monoclinic ZrO2, (N_O–La_Zr) defect complex, charge -1, spin 1/2, on the O site with 4 Zr at a mean 2.21 Å, about C1 symmetry, nucleus: Zr with 6 O at 2.06 to 2.26 Å and 1 N at 2.28 Å, 2.28 Å from the atom with the most spin
functional: r2SCAN on HSE06 geometries
remark: this charge is never the stable one; the isotropic part is numerically unsure by about 3 MHz; the isotropic part lacks core polarization; in a test radical the isotropic part was over 25% off the all-electron value
isotropic hyperfine parameter a for zirconium-91: 11.0 MHz